Simulation summary

According to PET-OMat-S (machine-learned potential), the Ir-Cu compound IrCu2 (No. 164) has an E_form of 0.06 eV/atom.

At the PBE level, In3Al4As3Sb4 (R3m) shows an E_form of -0.21 eV/atom.

At the PET-MAD-S 1.6 (machine-learned potential) level, PbSi2Ge3 (No. 21) shows an E_form of 0.15 eV/atom.

According to PBE, BaAl2SnO6 (R3) has an E_form of -2.36 eV/atom.

At the r2SCAN+D3(BJ) level, sodium zinc sulfide (Na6ZnS4) (No. 186) (remark: doubtful: it includes the strain energy of another functional's geometry) shows an E_form of -1.32 eV/atom.

At the LAK level, ZnPbSi (P63/mmc) (remark: doubtful: it includes the strain energy of another functional's geometry) shows an E_form of 0.73 eV/atom.

At the PET-MAD-S 1.6 (machine-learned potential) level, titanium molybdenum selenide (TiMoSe4) (No. 164) (remark: doubtful: it includes the strain energy of another functional's geometry) shows an E_form of -0.93 eV/atom.

According to PBE, barium titanium tin oxide (Ba2TiSnO6) (No. 123) (remark: doubtful: it includes the strain energy of another functional's geometry) has an E_form of -2.60 eV/atom.

According to PBE, HfSi7C8 (P3m1) has an E_form of -0.19 eV/atom.

According to LDA, SbVAs2Cl2 (No. 156) (remark: doubtful: it includes the strain energy of another functional's geometry) has an E_form of -0.40 eV/atom.

At the SCAN level, the Lu-Y compound LuY (No. 187) (remark: doubtful: it includes the strain energy of another functional's geometry) shows an E_form of 0.03 eV/atom.

According to BLYP, magnesium cadmium zinc sulfide (MgCd2ZnS4) (No. 156) (remark: doubtful: it includes the strain energy of another functional's geometry) has an E_form of -1.05 eV/atom.

At the PET-OMat-S (machine-learned potential) level, ordered Ga0.5Sc0.5N (No. 187) shows an E_form of -0.99 eV/atom.

According to r2SCAN+rVV10, tantalum carbide (TaC) (No. 156) (remark: doubtful: it includes the strain energy of another functional's geometry) has an E_form of 0.52 eV/atom. In experiments on TaC (NaCl type, Fm-3m), the formation enthalpy is -34.2 kcal/mol (298 K).

At the revTPSS level, ordered Ta0.5Nb0.5N (No. 156) (remark: doubtful: it includes the strain energy of another functional's geometry) shows an E_form of -0.72 eV/atom.

According to SevenNet-0 (machine-learned potential), YSc4InN6 (C2/m) has an E_form of -1.55 eV/atom.

According to PBE+U, potassium iron molybdenum oxide (KFeMo2O8) (No. 164) has an E_form of -2.08 eV/atom.

At the PET-OMAD-S+D3(BJ) (machine-learned potential) level, scandium aluminum nitride (ScAl5N6) (No. 155) shows an E_form of -1.54 eV/atom.

According to PBE, lead titanium tin oxide (Pb2TiSnO6) (No. 225) has an E_form of -1.83 eV/atom.

According to PBEsol, zirconium tantalum silicide (ZrTa3Si4) (No. 25) has an E_form of -0.37 eV/atom.

According to PET-OMat-S (machine-learned potential), CrTi6C4Si (No. 187) has an E_form of -0.69 eV/atom.

According to PBE, ordered Ge0.75Si0.25 (No. 156) has an E_form of 0.04 eV/atom.

According to rev-vdW-DF2, SiC (No. 156) has an E_form of 0.51 eV/atom. As measured, SiC (β, cubic, F-43m) has a formation enthalpy of -65.3 kJ/mol (298 K).

At the PBE+rVV10L level, In4Se3S (P3m1) (remark: doubtful: it includes the strain energy of another functional's geometry) shows an E_form of -0.49 eV/atom.